DFT results

r²SCAN+D4 predicts that Mg₂InPN₄ (space group No. 31) has an effective mass of electrons of 0.30 m₀. GLLB-SC gives SrCdH4F8 (space group F222) an effective mass of electrons of 0.88 m₀. PBEsol predicts that TaNb3N4O4 (space group Cm) (remark: doubtful) has an effective mass of electrons of 0.88 m₀. TM predicts that MgPb2SnSe4 (space group C2/m) has an effective mass of electrons of 0.22 m₀. r²SCAN+D3(BJ) gives an isolated sheet of Hf₂ZrSnS₈ (space group No. 12) (2 layers) an effective mass of electrons of 0.38 m₀. HSE06 gives ordered Sr₁.₅Ca₀.₅NH (space group No. 166) an effective mass of electrons of 0.58 m₀. GLLB-SC predicts that a sheet of CoCl3 (space group C2/m) (2 layers) (remark: doubtful) has an effective mass of electrons of 5.18 m₀. HISS predicts that Rb₂MnHgCl₆ (space group No. 225) (remark: not the ground state) has an effective mass of electrons of 0.30 m₀. r²SCAN+rVV10 predicts that an isolated sheet of SrPb₂O₂Cl₂ (space group No. 12) (1 layer) has an effective mass of electrons of 0.52 m₀. r²SCAN gives KNaZnSe2 (space group C2/c) an effective mass of electrons of 0.24 m₀. PBEsol gives Ba3Sr3BiSb2Cl3 (space group Cm) (remark: doubtful) an effective mass of electrons of 0.40 m₀. r²SCAN gives CsMgP (space group No. 129) an effective mass of electrons of 0.46 m₀. HISS predicts that Bi₅SbS₂Te₇ (space group No. 8) has an effective mass of electrons of 0.24 m₀. mTASK gives Ac4Se2TeSH4 (space group C2/m) an effective mass of electrons of 0.38 m₀. r²SCAN+SOC predicts that BaAg₂SiS₂Te₂ (space group No. 5) has an effective mass of electrons of 0.49 m₀. r²SCAN predicts that PbCd₃SeS₃ (space group No. 8) has an effective mass of electrons of 0.42 m₀.